First-principles data

formula & symmetry & system & functional & result \\
\hline
gamma-GeSe & P6$_3$mc & evaluated at temperature T = 300 K & r2SCAN+rVV10 & median speed of the phonons responsible for heat conduction along the easiest heat-flow direction 1.7 km s⁻¹; median phonon lifetime (heat-carrying modes, κ$_{max}$ direction) 12 ps \\
SrCoOSe & P6$_3$mc & evaluated at temperature T = 600 K & DFT-r2SCAN & median speed of the phonons responsible for heat conduction along the easiest heat-flow direction 1.6 km s⁻¹; median phonon lifetime (heat-carrying modes, κ$_{max}$ direction) 5.1 ps \\
MgSnTeO6 & P-31c & at 300 K & DFT-r2SCAN & median speed of the phonons responsible for heat conduction along the easiest heat-flow direction 2.8 km s⁻¹; median phonon lifetime (heat-carrying modes, κ$_{max}$ direction) 11 ps \\
Ag$_2$F$_5$ & P$\bar{1}$ & evaluated at temperature T = 300 K & DFT-r2SCAN & median speed of the phonons responsible for heat conduction along the easiest heat-flow direction 1.4 km s⁻¹; median phonon lifetime (heat-carrying modes, κ$_{max}$ direction) 2.0 ps \\
GeTe & Pnma & evaluated at temperature T = 300 K & r2SCAN+rVV10 & median group velocity of heat-carrying phonons along the direction of lowest thermal conductivity 0.87 km s⁻¹; τ$_{median}$ of heat carriers along the axis of smallest κ 15 ps \\
V$_2$O$_5$ & Pnma & evaluated at temperature T = 300 K & r2SCAN+rVV10 & median group velocity of heat-carrying phonons along the direction of lowest thermal conductivity 1.8 km s⁻¹; τ$_{median}$ of heat carriers along the axis of smallest κ 13 ps \\
Sr2Ca2Bi2O & I4/mmm & at 300 K & r2SCAN+rVV10 & median speed of the phonons responsible for heat conduction along the easiest heat-flow direction 1.9 km s⁻¹; median phonon lifetime (heat-carrying modes, κ$_{max}$ direction) 12 ps \\
Ca$_3$BiN & P6$_3$/mmc & evaluated at temperature T = 300 K & r2SCAN+rVV10 & median group velocity of heat-carrying phonons along the direction of lowest thermal conductivity 1.9 km s⁻¹; τ$_{median}$ of heat carriers along the axis of smallest κ 16 ps \\
RbAgTe & P6$_3$/mmc & evaluated at temperature T = 300 K & r2SCAN+rVV10 & median speed of the phonons responsible for heat conduction along the easiest heat-flow direction 1.5 km s⁻¹; median phonon lifetime (heat-carrying modes, κ$_{max}$ direction) 12 ps \\
Ag$_2$AuAlF$_6$ & C2/m & evaluated at temperature T = 300 K & DFT-r2SCAN & median speed of the phonons responsible for heat conduction along the easiest heat-flow direction 1.8 km s⁻¹; median phonon lifetime (heat-carrying modes, κ$_{max}$ direction) 3.7 ps \\
1T-SnS$_2$ & - & evaluated at temperature T = 300 K & r2SCAN+rVV10 & median speed of the phonons responsible for heat conduction along the easiest heat-flow direction 2.8 km s⁻¹; median phonon lifetime (heat-carrying modes, κ$_{max}$ direction) 16 ps \\
BaCr(PO$_4$)$_2$ & C2/m & evaluated at temperature T = 600 K & r2SCAN+U & median group velocity of heat-carrying phonons along the direction of lowest thermal conductivity 2.0 km s⁻¹; τ$_{median}$ of heat carriers along the axis of smallest κ 3.5 ps \\
PaOI$_2$ & R3m & evaluated at temperature T = 600 K & r2SCAN+rVV10 & median group velocity of heat-carrying phonons along the direction of lowest thermal conductivity 1.4 km s⁻¹; τ$_{median}$ of heat carriers along the axis of smallest κ 29 ps \\
CsVOF$_3$ & Pbam & evaluated at temperature T = 300 K & r2SCAN+U & median group velocity of heat-carrying phonons along the direction of lowest thermal conductivity 1.3 km s⁻¹; τ$_{median}$ of heat carriers along the axis of smallest κ 7.4 ps \\
NiGa$_2$S$_4$ & P$\bar{3}$m1 & evaluated at temperature T = 300 K & r2SCAN+rVV10 & median group velocity of heat-carrying phonons along the direction of lowest thermal conductivity 2.3 km s⁻¹; τ$_{median}$ of heat carriers along the axis of smallest κ 180 ps \\
Tl3Sc3PaS8 & R-3m & at 300 K & r2SCAN+rVV10 & median speed of the phonons responsible for heat conduction along the easiest heat-flow direction 1.2 km s⁻¹; median phonon lifetime (heat-carrying modes, κ$_{max}$ direction) 4.9 ps \\
NaDySe$_2$ & R$\bar{3}$m & evaluated at temperature T = 600 K & r2SCAN+rVV10 & median group velocity of heat-carrying phonons along the direction of lowest thermal conductivity 1.2 km s⁻¹; τ$_{median}$ of heat carriers along the axis of smallest κ 5.8 ps \\
Y2SiCl2 & P-3m1 & at 600 K & r2SCAN+rVV10 & median speed of the phonons responsible for heat conduction along the easiest heat-flow direction 2.2 km s⁻¹; median phonon lifetime (heat-carrying modes, κ$_{max}$ direction) 6.2 ps \\
KTbGeS$_4$ & P2$_1$ & evaluated at temperature T = 600 K & r2SCAN+rVV10 & median speed of the phonons responsible for heat conduction along the easiest heat-flow direction 1.8 km s⁻¹; median phonon lifetime (heat-carrying modes, κ$_{max}$ direction) 3.9 ps \\
PtSe$_2$O$_5$ & C2/c & evaluated at temperature T = 300 K & r2SCAN+rVV10 & median speed of the phonons responsible for heat conduction along the easiest heat-flow direction 1.5 km s⁻¹; median phonon lifetime (heat-carrying modes, κ$_{max}$ direction) 10 ps \\
1T-Gd2CCl2 & P-3m1 & at 300 K & r2SCAN+rVV10 & median speed of the phonons responsible for heat conduction along the easiest heat-flow direction 2.0 km s⁻¹; median phonon lifetime (heat-carrying modes, κ$_{max}$ direction) 12 ps \\
Mg7FeSi4O16 & P-1 & at 300 K & r2SCAN+U & median speed of the phonons responsible for heat conduction along the easiest heat-flow direction 3.3 km s⁻¹; median phonon lifetime (heat-carrying modes, κ$_{max}$ direction) 6.7 ps \\
AcOCl & P4/nmm & evaluated at temperature T = 600 K & DFT-r2SCAN & median speed of the phonons responsible for heat conduction along the easiest heat-flow direction 1.7 km s⁻¹; median phonon lifetime (heat-carrying modes, κ$_{max}$ direction) 4.0 ps \\
IrGe & Pnma & evaluated at temperature T = 600 K & DFT-r2SCAN & median group velocity of heat-carrying phonons along the direction of lowest thermal conductivity 1.4 km s⁻¹; τ$_{median}$ of heat carriers along the axis of smallest κ 4.0 ps \\